| Crystal | Symmetry | Theory | Remark | Enthalpy of formation [eV/atom] |
|---|---|---|---|---|
| Ho5 Ni2 Sb1 | I4/mcm | DFT-PBE | - | -0.55 |
| beta-copper(II) pyrophosphate | - | vdW-DF | - | -1.60 |
| Hf2 Mo1 N3 | Immm | DFT (LDA) | - | -1.60 |
| Co3 Rh1 | Cmmm | DFT (LDA) | doubtful: it includes the strain energy of another functional's geometry | 0.13 |
| Cu2 Ge1 Mg1 Te4 | I-4 | DFT-PBE | - | -0.27 |
| Al2 Ba3 In2 | Immm | vdW-DF-C09 | - | -0.39 |
| In2PAs | R3m | DFT-PBEsol | - | -0.21 |
| Hf1 O6 Sn1 Zn2 | P2_1/c | MACE-MPA-0 (machine-learned potential) | - | -2.19 |